{"compound": "Sr12PbBi5PtSc5O36(010) slab", "space_group": "P1", "method": "r2SCAN meta-GGA", "surface energy [J/m2]": 1.12}
{"compound": "CaNiSi2", "space_group": "Cmcm", "method": "r2SCAN meta-GGA", "energy of formation [eV/atom]": -0.61}
{"compound": "La7Al4Ge6", "space_group": "Cmmm", "system": "(010) surface", "method": "r2SCAN meta-GGA", "surface energy [J/m2]": 0.66}
{"compound": "ScIn3O6", "space_group": "R3", "method": "G₀W₀@r2SCAN (with r2SCAN's spin-orbit coupling added)", "computed least direct gap by G0W0 with spin-orbit coupling [eV]": 4.15, "computed excess of the least direct gap over the band gap by G0W0 with spin-orbit coupling [eV]": 0.12}
{"compound": "Cd2InSbO6", "space_group": "R3", "method": "HSE06 hybrid DFT", "computed band gap [eV]": 2.64}
{"compound": "MgWN2", "space_group": "P63/mmc", "system": "light: sun, lifetime: 1, gap: HSE06, bands: semilocal", "method": "HSE06, with r2SCAN's spin-orbit correction", "computed band gap in the cell [eV]": 1.55}
{"compound": "Li6O(AsO4)Cl", "space_group": "F-43m", "system": "(110) surface", "method": "r2SCAN meta-GGA", "ionization energy [eV]": 6.47}
{"compound": "Pt2Br3F5", "space_group": "P-1", "method": "rev-vdW-DF2", "computed band gap [eV]": 0.98}
{"compound": "Ba3TiO5(112) slab", "space_group": "I4/mcm", "method": "r2SCAN meta-GGA", "surface energy [J/m2]": 0.75}
{"compound": "Zr3TaN2(332) slab", "space_group": "Cmcm", "method": "r2SCAN meta-GGA", "work function [eV]": 3.27}
{"compound": "Nb3MoCo2Ni2Si4", "space_group": "Pm", "method": "r2SCAN meta-GGA", "largest atomic moment [μB]": 0.97, "magnetisation [T]": 0.00, "size of the spin polarisation at Fermi level [%]": 0.00, "lead of parallel spins over the best other order [meV per magnetic atom]": -11}
{"compound": "ilmenite-type ZnGeO3", "space_group": "R-3", "method": "r2SCAN+rVV10", "bulk modulus [GPa]": 203}
{"compound": "AgZrS2", "space_group": "R-3m", "method": "r2SCAN meta-GGA", "energy of formation [eV/atom]": -1.12}
{"compound": "Fe11Ti(PO4)8", "space_group": "P1", "method": "r2SCAN+U", "volume [Å³/atom]": 11.7}
{"compound": "LiMgPtGa(0001) slab", "space_group": "P-3m1", "method": "r2SCAN+rVV10", "surface energy [J/m2]": 0.68}
{"compound": "Ta3Hg2C2", "space_group": "R-3m", "method": "r2SCAN meta-GGA", "computed band gap [eV]": 0.00}
{"compound": "CsRa3TaO6", "space_group": "R-3c", "method": "r2SCAN meta-GGA", "bulk modulus [GPa]": 55}
{"compound": "ScCrO3 (scandium chromite)", "space_group": "R-3", "method": "HSE06 hybrid DFT", "energy of formation [eV/atom]": -3.00}
{"compound": "RbCr3O5", "space_group": "C2/m", "method": "r2SCAN meta-GGA", "largest atomic moment [μB]": 2.42, "magnetisation [T]": 0.33, "lead of parallel spins over the best other order [meV per magnetic atom]": -71}
{"compound": "Ru3IrSi4", "space_group": "Im-3m", "method": "r2SCAN meta-GGA", "density [g/cm³]": 10.01, "cohesive energy [eV/atom]": 6.13, "states at Fermi level [per eV per atom]": 0.497}
{"compound": "TaNb2Ni9(118) slab", "space_group": "I4/mmm", "system": "non-spin-polarized", "method": "r2SCAN meta-GGA", "surface energy [J/m2]": 2.62}
{"compound": "ordered ScSe0.8S0.2", "space_group": "I4/m", "method": "r2SCAN meta-GGA", "energy of formation [eV/atom]": -1.87}
{"compound": "Ca3Y3Ir4Ge2Si4", "space_group": "Amm2", "method": "r2SCAN meta-GGA", "density [g/cm³]": 7.48, "cohesive energy [eV/atom]": 5.56, "states at Fermi level [per eV per atom]": 0.282}
{"compound": "Zn (zinc)", "space_group": "R-3m", "method": "r2SCAN+rVV10", "share of the equilibrium shape on {0001} [%]": 35}